formula; case; theory; remark; solute contribution to the specific grain boundary resistance [fΩ m²]; specific resistance [fΩ m²]; mean electron reflectivity [%]; Landauer–Büttiker conductance per unit area [×10¹⁵ S/m²]
Ta solute at the Σ9 (114)[1-10] STGB in bcc W; substituting for W, 1.17 solute atoms per nm²; PBEsol + Landauer transport; "the same calculation in r2SCAN missed its lab check on pure metals' clean boundaries; may not be converged"; -0.010; 1.22; 53.7; 0.4410
Σ5 (210)[001] symmetric tilt GB in CsCl-type RuAl with Co on Al sites; 0.84 solute atoms per nm²; LDA + Landauer transport; "the same calculation in r2SCAN missed its lab check on pure metals' clean boundaries; what a magnetic solute adds depends strongly on the functional; the functionals differ on the solute's moment; may not be converged"; 0.060; 1.74; 70.0; 0.4019
S substituting for Si at the (101) twin boundary in C54 TiSi2; 1.24 solute atoms per nm², with a the shortest axis and c the longest; PBEsol + Landauer transport; "the same calculation in r2SCAN missed its lab check on pure metals' clean boundaries; the solute hardly binds there; the solute's site lies off the boundary plane; may not be converged"; 0.233; 1.20; 43.6; 0.3625
Mg at the Σ3 (111)[1-10] symmetric tilt grain boundary (coherent twin) in fcc Rh; substituting for Rh, 1.33 solute atoms per nm²; PBEsol + Landauer transport; "the same calculation in r2SCAN missed its lab check on pure metals' clean boundaries; may not be converged"; 0.0784; 0.156; 25.6; 1.638